{"formula": "Ba5RhIn", "sg": "C2/c", "xc": "DFT (r2SCAN)", "remark": "elastically unstable", "elastic tensor component C46 [GPa]": 1.8}
{"formula": "TeS", "sg": "P1", "xc": "r²SCAN+rVV10", "elastic tensor component C11 [GPa]": 25.9, "elastic tensor component C12 [GPa]": 10.4, "elastic tensor component C13 [GPa]": 20.0, "elastic tensor component C22 [GPa]": 21.0, "elastic tensor component C23 [GPa]": 20.6, "elastic tensor component C33 [GPa]": 76.4}
{"formula": "Cr2CN", "sg": "Pmm2", "xc": "DFT (r2SCAN)", "elastic tensor component C44 [GPa]": 257, "elastic tensor component C55 [GPa]": 254, "elastic tensor component C66 [GPa]": 254}
{"formula": "Y-Sc-Hg compound YScHg", "sg": "P21/m", "xc": "DFT (r2SCAN)", "elastic tensor component C11 [GPa]": 87.1, "elastic tensor component C12 [GPa]": 56.6, "elastic tensor component C13 [GPa]": 60.5, "elastic tensor component C22 [GPa]": 109, "elastic tensor component C23 [GPa]": 46.6, "elastic tensor component C33 [GPa]": 103}
{"formula": "La-Cu-Au compound La3Cu3Au", "sg": "Imm2", "xc": "DFT (r2SCAN)", "elastic tensor component C44 [GPa]": 13.8, "elastic tensor component C55 [GPa]": 12.9, "elastic tensor component C66 [GPa]": 19.6}
{"formula": "C14H16FeN2O6", "sg": "P21/c", "xc": "r²SCAN+rVV10", "elastic tensor component C46 [GPa]": -0.8}
{"formula": "C13H14Cl2N2Zn", "sg": "P21/m", "xc": "r²SCAN+rVV10", "elastic tensor component C44 [GPa]": 1.5, "elastic tensor component C55 [GPa]": 4.2, "elastic tensor component C66 [GPa]": 5.1, "elastic tensor component C15 [GPa]": -0.2, "elastic tensor component C25 [GPa]": -2.6, "elastic tensor component C35 [GPa]": 3.3}
{"formula": "CaTiVP3O12", "sg": "Cc", "xc": "r²SCAN+U", "elastic tensor component C11 [GPa]": 226, "elastic tensor component C12 [GPa]": 97.3, "elastic tensor component C13 [GPa]": 92.7, "elastic tensor component C22 [GPa]": 220, "elastic tensor component C23 [GPa]": 95.2, "elastic tensor component C33 [GPa]": 210}
{"formula": "hafnium antimonide (HfSb)", "sg": "P213", "xc": "DFT (r2SCAN)", "elastic tensor component C11 [GPa]": 226, "elastic tensor component C12 [GPa]": 62.9, "elastic tensor component C44 [GPa]": 48.0}
{"formula": "GdMn4Al8", "sg": "I4/mmm", "xc": "DFT (r2SCAN)", "elastic tensor component C11 [GPa]": 232, "elastic tensor component C12 [GPa]": 33.6, "elastic tensor component C13 [GPa]": 35.8, "elastic tensor component C33 [GPa]": 207, "elastic tensor component C44 [GPa]": 73.9, "elastic tensor component C66 [GPa]": 61.9}
{"formula": "lanthanum cobalt carbide (LaCoC)", "sg": "P21/c", "xc": "DFT (r2SCAN)", "elastic tensor component C44 [GPa]": 69.7, "elastic tensor component C55 [GPa]": 67.4, "elastic tensor component C66 [GPa]": 27.5, "elastic tensor component C15 [GPa]": -26.8, "elastic tensor component C25 [GPa]": -7.1, "elastic tensor component C35 [GPa]": -55.6}
{"formula": "NiGeP", "sg": "Pmn21", "xc": "DFT (r2SCAN)", "elastic tensor component C11 [GPa]": 169, "elastic tensor component C12 [GPa]": 124, "elastic tensor component C13 [GPa]": 44.0, "elastic tensor component C22 [GPa]": 269, "elastic tensor component C23 [GPa]": 68.8, "elastic tensor component C33 [GPa]": 334}
{"formula": "Ca2MoN3", "sg": "P-1", "xc": "DFT (r2SCAN)", "elastic tensor component C11 [GPa]": 133, "elastic tensor component C12 [GPa]": 65.6, "elastic tensor component C13 [GPa]": 59.9, "elastic tensor component C22 [GPa]": 200, "elastic tensor component C23 [GPa]": 76.1, "elastic tensor component C33 [GPa]": 167}
{"formula": "scandium sulfide (Sc5S7)", "sg": "C2/m", "xc": "DFT (r2SCAN)", "elastic tensor component C46 [GPa]": 3.6}
{"formula": "ZrSeS", "sg": "P21/m", "xc": "r²SCAN+rVV10", "elastic tensor component C11 [GPa]": 128, "elastic tensor component C12 [GPa]": 26.1, "elastic tensor component C13 [GPa]": 8.8, "elastic tensor component C22 [GPa]": 128, "elastic tensor component C23 [GPa]": 7.9, "elastic tensor component C33 [GPa]": 34.5}
{"formula": "TlFeBr3", "sg": "Pnma", "xc": "r²SCAN+U+rVV10", "elastic tensor component C44 [GPa]": 15.2, "elastic tensor component C55 [GPa]": 12.8, "elastic tensor component C66 [GPa]": 20.2}
{"formula": "Li-Pd compound LiPd", "sg": "P-6m2", "xc": "DFT (r2SCAN)", "elastic tensor component C11 [GPa]": 175, "elastic tensor component C12 [GPa]": 88.4, "elastic tensor component C13 [GPa]": 38.5, "elastic tensor component C33 [GPa]": 132, "elastic tensor component C44 [GPa]": 22.1}
{"formula": "BaSn2O4H2", "sg": "P21/m", "xc": "r²SCAN+rVV10", "elastic tensor component C11 [GPa]": 70.3, "elastic tensor component C12 [GPa]": 22.2, "elastic tensor component C13 [GPa]": 20.5, "elastic tensor component C22 [GPa]": 92.7, "elastic tensor component C23 [GPa]": 11.4, "elastic tensor component C33 [GPa]": 49.3}
{"formula": "Tl2SiSeS2", "sg": "P-1", "xc": "r²SCAN+rVV10", "elastic tensor component C11 [GPa]": 44.9, "elastic tensor component C12 [GPa]": 9.6, "elastic tensor component C13 [GPa]": 10.7, "elastic tensor component C22 [GPa]": 38.7, "elastic tensor component C23 [GPa]": 14.1, "elastic tensor component C33 [GPa]": 48.3}
{"formula": "MnKHP3O10", "sg": "P-1", "xc": "r²SCAN+U", "elastic tensor component C11 [GPa]": 84.6, "elastic tensor component C12 [GPa]": 0.3, "elastic tensor component C13 [GPa]": 0.8, "elastic tensor component C22 [GPa]": 88.0, "elastic tensor component C23 [GPa]": 21.6, "elastic tensor component C33 [GPa]": 45.5}
{"formula": "Rh-Cu compound RhCu11", "sg": "C2/m", "xc": "DFT (r2SCAN)", "elastic tensor component C11 [GPa]": 281, "elastic tensor component C12 [GPa]": 107, "elastic tensor component C13 [GPa]": 124, "elastic tensor component C22 [GPa]": 259, "elastic tensor component C23 [GPa]": 147, "elastic tensor component C33 [GPa]": 247}
{"formula": "Dy5(BO3)2F9", "sg": "C2/c", "xc": "DFT (r2SCAN)", "elastic tensor component C46 [GPa]": -10.4}
{"formula": "CaGeIrO5", "sg": "C2/c", "xc": "DFT (r2SCAN)", "remark": "elastically unstable", "elastic tensor component C44 [GPa]": 12.4, "elastic tensor component C55 [GPa]": 85.1, "elastic tensor component C66 [GPa]": 1.6, "elastic tensor component C15 [GPa]": 38.6, "elastic tensor component C25 [GPa]": 7.9, "elastic tensor component C35 [GPa]": -30.2}
{"formula": "nickel tin telluride (Ni2SnTe3)", "sg": "P-3m1", "xc": "r²SCAN+rVV10", "elastic tensor component C11 [GPa]": 112, "elastic tensor component C12 [GPa]": 36.3, "elastic tensor component C13 [GPa]": 35.8, "elastic tensor component C33 [GPa]": 61.3, "elastic tensor component C44 [GPa]": 20.2, "elastic tensor component C14 [GPa]": 10.5}